Q: What does r²SCAN give for ordered Zr0.5Ti0.5Al2 (space group F-43m)?
A: The mean atomic volume is 16.8 Å3/atom.

Q: What does r²SCAN give for V4WMn5 (space group P4/mmm)?
A: The mean interband ε″ (800–2500 nm) is 32.

Q: What does r²SCAN give for TiPdP (space group P-62m)?
A: The net spin moment is 0.21 Bohr magnetons per atom.

Task: estimate the r²SCAN result for Sc3Ni4 (space group R-3).
Answer: C15 -0.5 GPa